Formula	Symmetry	System	Theory	Result
SnSSe	-	nanosheet	DFT (PBEsol)	CBM effective mass 0.33 m0
trigonal Sn3SiGe4	P3m1	neutral Sn_i center, supercell of 32 atoms	DFT-LDA	density of electronic states g(E) within roughly 0.4 eV on either side of the Fermi level 0.198 states/eV per atom
tetragonal Th3Ge2(101) surface	P4/mbm	d_slab = 5.5 Å	r2SCAN meta-GGA	average nearest-neighbor distance 2.864 angstrom; vertical distance between the film's topmost and bottommost nuclei 4.394 angstrom; minimum atomic pair distance r_min 2.566 angstrom
rhombohedral Li4AuCuSb2	R3m	-	DFT (PBEsol)	cell length a 4.513 angstrom; lattice parameter c 22.08 angstrom; theoretical density 6.802 g/cm^3; average nearest-neighbor distance 2.715 angstrom; minimum atomic pair distance r_min 2.663 angstrom
TiHfCN	P4/mmm	Zr substituting for Hf, under +0.5% of biaxial strain in the (001) plane (on the ordered crystal's own axes), 25% Zr	rSCAN	density of electronic states g(E) within roughly 0.4 eV on either side of the Fermi level 0.274 states/eV per atom
trigonal Hf2SSe3	P3m1	neutral S_i center, -2% biaxial (0001) strain, 24-atom supercell, elemental reference states	PET-OMAD-S+D3(BJ) (machine-learned potential)	formation energy 1.12 eV
alpha-Zr	P63/mmc	-	r2SCAN meta-GGA	density of electronic states g(E) within roughly 0.4 eV on either side of the Fermi level 0.952 states/eV per atom
rhombohedral Al5PAs4	R3m	-	PET-OMat-S (machine-learned potential)	ΔH_f -0.50 eV per atom